DD-r2SCAN predicts that B on Hf's site in monoclinic HfO2 [P21/c] (net spin 1 μB at charge 0 and 0 μB at charge -1) (remark: it has rearranged away from the named sites; the host also self-traps holes; from an extrapolated curve; such barriers missed their lab check, and real ones can be far lower) has a hole capture barrier Eb (classical, CCD, initial charge state q = -1) of 0.00 eV and a ΔEb for h⁺ capture (Marcus), initial charge state -1 of 0.00 eV.